Compound & System & Theory & Remark & Result \\
\hline
a-InGaZnO (In:Ga:Zn = 3:1:1) & O atom (of a hydroxyl; neighbours In at 2.14 Å (which has 4 O), In at 2.25 Å (6 O), In at 2.40 Å (6 O); H at 0.990 Å; 0.99 Å from the defect) at interstitial H (charge +1; as a hydroxyl; nearest metals In at 2.6 Å, In at 2.7 Å, In at 2.8 Å, Ga at 2.8 Å and In at 3.0 Å) & r2SCAN with a full core hole & such values missed their lab check; a learned potential made the glass & O K-edge onset energy relative to that of the same atom in the defect-free cell 2.05 eV; O K-edge absorption centroid shift relative to the same atom without the defect 0.96 eV \\
Ce_Hf at the 180° domain wall on (010) in polar orthorhombic Hf$_{0.5}$Zr$_{0.5}$O$_{2}$ (space group Pca2_1) & with the tetragonal pattern reversed and the polar layers in register, which is locally Pbca, cations ordered in planes that alternate along c, charge 0, defect at (0, 0, 0) of the non-polar parent's cell, one defect per 53 Å² of wall, wall moving with oxygen crossing the cation plane & r2SCAN on r2SCAN+rVV10 geometries & not checked against measurements & easier-direction activation barrier for a domain-wall step across the defect 0.845 eV; energy barrier for the domain wall to step through the defect in the harder direction 0.897 eV; overall energy barrier for the domain wall to pass the defect, easier direction 0.879 eV; overall activation energy for the domain wall to cross the defect, harder direction 0.897 eV; energy barrier for moving the defect-free domain wall over the same wall area 0.774 eV \\
the gas-phase insertion NbF5 + SiH2 → Nb(SiH2F)F4 & - & CCSD(T)//ωB97X-D3(BJ) & the same calculation in ωB97M-V missed its lab check on transition metals' reaction enthalpies & 298 K reaction enthalpy -189.1 kJ mol⁻¹ \\
amorphous indium gallium zinc oxide (In:Ga:Zn = 1:3:6 in atomic ratio) with interstitial fluorine & mean over 3 sites with 1 In + 2 Zn around the defect's anion, Fermi level at the conduction band minimum, against ½F2 & HSE06 & a learned potential made the glass; not checked against measurements & E$_{form}$, charge state -1 -3.34 eV \\